Formula, Symmetry, System, Functional, Formation energy [eV/atom]
NS2F6B, "Imm2, #44", -, r2SCAN+D4, -1.74
dibismuth tetroxide (BiO2), "C2/c, #15", -, r2SCAN+D4, -1.16
caesium calcium chloride (CsCaCl3), "P6_3/mmc, #194", -, r2SCAN+rVV10, -2.67
POF3, Pnma, -, r2SCAN+D4, -2.63
Rb2Pt, Fm-3m, -, DFT-r2SCAN, -0.02
GaAu3, "P6_3/mmc, #194", -, DFT-r2SCAN, -0.03
InCuFe6H2, "Fm-3m, #225", -, DFT-r2SCAN, 0.10
Au7Pt3Na10, "R-3m, #166", -, DFT-r2SCAN, -0.31
YbLi4As2, "R-3m, #166", -, DFT-PBEsol, -0.84
KLiB2O3F2, R32, -, DFT-HSE06, -2.67
Nd5As2Te, "I4/mcm, #140", -, DFT-PBE, -1.05
PtNa2H4, "I4/mmm, #139", -, r2SCANh, -0.48
CoSr2O3F, "Cmmm, #65", -, DFT-r2SCAN, -2.65
RuFe2P, "I-4, #82", -, DFT-r2SCAN, -0.29
GePN3, "Cc, #9", -, r2SCAN+rVV10, -0.33
tribarium diarsenide (Ba3As2), "I-42d, #122", -, DFT-PBEsol, -1.11
BaGaAlTe4, P4/nbm, -, r2SCAN+rVV10, -1.00
AlAgI4, "I-4, #82", -, DFT-PBE, -0.57
Ca2CoNi3, P63/mmc, -, DFT-r2SCAN, -0.02
WNaK2F6, "Fm-3m, #225", -, DFT-r2SCAN, -2.77
LiSi2N3, P61, -, DFT-r2SCAN, -1.26
VHfI6, "P-31m, #162", -, r2SCAN+rVV10, -0.97
niobium(V) oxytriiodide (NbOI3), "C2, #5", -, r2SCAN+D4, -1.22
A15 IrCr3, -, no spin, DFT-PBE, -0.06
RbCuNpS3, Cmcm, -, DFT-r2SCAN, -1.55
MnWCl5, P2, -, r2SCAN+U, -1.24
Sn3Ca5Sr, "Imm2, #44", -, DFT-r2SCAN, -0.74
Fe2K3Cl7F2, "Cm, #8", -, r2SCAN+U+rVV10, -1.86
BiSnO2I, Cmcm, -, DFT-HSE06, -1.01
V2FeS6, "P-31m, #162", no spin, DFT-r2SCAN, -0.72
BaNi2Sb2, I4/mmm, -, r2SCAN+rVV10, -0.59
Mo3W2TaP2, "I222, #23", -, DFT-r2SCAN, -0.36